Calculations on tetragonal intermetallic Mg2Au2Al in P4/mbm with r²SCAN yield a volume of 19 Å3/atom.

With r2SCAN+rVV10, we obtain for tetragonal cesium americium chloride (Cs2AmCl4) in I4/mmm an electron DOS effective mass of 0.78 m0, a N_c at 300 K of 1.7e+19 cm⁻³, an E(next same-spin CB) − E(lowest CB) of 0.03 eV, a spin splitting between the conduction band edges of 0.17 eV, an effective mass (holes) of 2.9 m0 and a valence-band density-of-states effective mass of 4.0 m0.

With r²SCAN, we obtain for Y4AsP3 in Cmmm a stiffness matrix element C44 of 50.1 GPa, a stiffness matrix element C55 of 86.3 GPa and a stiffness matrix element C66 of 50.1 GPa.

Calculations on orthorhombic intermetallic Sr2RhAuAl4 in Amm2 with r²SCAN yield a 450 nm reflectance of 41 %, a 550 nm reflectance of 43 %, a 633 nm reflectance of 57 % and a 650 nm reflectance of 58 %.

Calculations on hexagonal Cl3ErO12 in P6_3/m with r²SCAN yield an energy spacing of the two uppermost valence bands of 0.00 eV.

With r²SCAN, we obtain for Er4Ir7Ge6 in Im-3m a wavelength of the reflectance dip of 400 nm and a reflectivity at the bottom of the spectral dip of 47 %.

Calculations on calcite-type SrCO3 in R-3c with r²SCAN yield an electron DOS effective mass of 0.76 m0, a N_c at 300 K of 1.7e+19 cm⁻³, an energy offset of the second conduction band from the first of 0.66 eV, an effective mass (holes) of 3.5 m0, a valence-band density-of-states effective mass of 7.8 m0 and an effective density of states for holes at T = 300 K of 5.5e+20 cm⁻³.

Calculations on NaCl-type neptunium monosulfide with r²SCAN yield a density of 9.84 g cm⁻³.

Calculations on cubic palladium tin antimonide (PdSnSb) in F-43m with r²SCAN yield a formation enthalpy of -0.3 eV/atom.

With r2SCAN+rVV10, we obtain for orthorhombic ClPa2Se4 in Ima2 a total spin magnetic moment with spin-orbit coupling of 0.86 μB per formula unit.

With r²SCAN, we obtain for Y2B5 in P21/c a stiffness matrix element C11 of 348 GPa, a stiffness matrix element C12 of 15.9 GPa, a stiffness matrix element C13 of 26.0 GPa, a stiffness matrix element C22 of 341 GPa, a stiffness matrix element C23 of 59.5 GPa and a stiffness matrix element C33 of 301 GPa.

With HSE, we obtain for trigonal tristrontium diarsenide in P-3m1 a calculated minimum direct energy gap of 1.41 eV and a calculated E_g (with SOC) of 1.26 eV.